PBEsol+DMFT predicts that MoPt (P4/mmm) has a largest long-lived d-shell local moment in the paramagnetic state of 0.156 Bohr magnetons, a max. instantaneous d moment of 1.773 Bohr magnetons and a quasiparticle mass enhancement 1/Z of 1.114.
PBEsol+DMFT gives MnIrCoPb (#216) (under 12 GPa) a largest long-lived d-shell local moment in the paramagnetic state of 3.731 Bohr magnetons and a max. instantaneous d moment of 3.858 Bohr magnetons.
PBEsol+DMFT predicts that NbZrTa2Si2 (I4mm) has a largest long-lived d-shell local moment in the paramagnetic state of 0.066 Bohr magnetons, a max. instantaneous d moment of 1.731 Bohr magnetons and a quasiparticle mass enhancement 1/Z of 1.028.
PBEsol+DMFT predicts that KRhTe2 (#164) has a largest long-lived d-shell local moment in the paramagnetic state of 0.000 Bohr magnetons and a max. instantaneous d moment of 1.132 Bohr magnetons.
PBEsol+DMFT gives Rh4Zn3Al (#139) a largest long-lived d-shell local moment in the paramagnetic state of 0.061 Bohr magnetons, a max. instantaneous d moment of 1.087 Bohr magnetons and a quasiparticle mass enhancement 1/Z of 1.129.
PBEsol+DMFT predicts that V2MoS5Te (P3m1) (on the lattice of W2MoS5Te) has a largest long-lived d-shell local moment in the paramagnetic state of 0.746 Bohr magnetons, a max. instantaneous d moment of 1.947 Bohr magnetons and a quasiparticle mass enhancement 1/Z of 1.644.
PBEsol+DMFT predicts that VNi2 (#139) has a largest long-lived d-shell local moment in the paramagnetic state of 0.271 Bohr magnetons, a max. instantaneous d moment of 1.892 Bohr magnetons and a quasiparticle mass enhancement 1/Z of 1.387.
PBEsol+DMFT predicts that ScTiAu2 (#123) has a largest long-lived d-shell local moment in the paramagnetic state of 0.814 Bohr magnetons, a max. instantaneous d moment of 1.805 Bohr magnetons and a quasiparticle mass enhancement 1/Z of 1.594.